DFT results

double perovskite Sr₂LuIrO₆, Ir-193 Moessbauer spectrometry
functional: r2SCAN
Ir isomer shift δ (vs. Ir metal): -0.10 mm/s

V₂NiSi [#123]
functional: r2SCAN
resistivity–mean free path product along the worst axis: 24.9 ×10⁻¹⁶ Ω m²

Tl₃Mg₂USe₆ [#12]
functional: r²SCAN+rVV10
me* (3° from [100]): 3.1 m0
me* along b: 3.9 m0
electron effective mass at 3° from c*: 25 m0

TlPbI₂Cl [#63]
functional: r²SCAN+rVV10
absolute value of the nuclear quadrupole coupling constant of iodine: 296 MHz
frequency of the uppermost I NQR line: 88.7 MHz
Cl-site Vzz: 5.39 ×10²¹ V/m²
chlorine electric field gradient (EFG) asymmetry parameter: 0.50
absolute value of the nuclear quadrupole coupling constant of chlorine: 10.6 MHz
frequency of the uppermost Cl NQR line: 5.53 MHz

Y₄Sc₂C₃S₃ [#15]
functional: r2SCAN
formation energy: -1.5 eV atom⁻¹

C₃₆H₂₈CuN₂O₂ [#2]
functional: r²SCAN+rVV10
Nv at 300 K: 2.5e+20 cm⁻³
splitting between the top valence band and the next same-spin band: 0.19 eV
energy separation between the spin-up and spin-down valence-band maxima: 0.11 eV

CaAu₂S₂ [#141]
functional: HSE06
theoretical Eg (direct): 2.08 eV
theoretical SOC-corrected band gap: 1.80 eV
theoretical min. direct gap (incl. SOC): 1.80 eV

AlO(OH) [Pmn21]
functional: r2SCAN
energy separation between the two highest valence bands: 0.20 eV

GeOF2 [Pnna]
functional: r²SCAN+rVV10
formation energy: -2.2 eV atom⁻¹

Ti₈PtAg₃ [#123]
functional: r2SCAN
ε″ (interband, 3 eV): 12
ε″ (interband, 5 eV): 6.8

MgNiRh₄Al₂ [#123]
functional: r2SCAN
mean Bader effective charge QB of Mg: 1.61 e
mean Bader effective charge QB of Ni: 0.27 e
mean Bader effective charge QB of Rh: -1.44 e
mean Bader effective charge QB of Al: 1.93 e

Eu₂Pt₃Si₅ [#72]
functional: r2SCAN
volume-normalized absorption cross section of a small nanosphere in water (400–700 nm): 17 μm²/μm³
volume-normalized absorption cross section of a small nanosphere in water (700–1350 nm): 6.3 μm²/μm³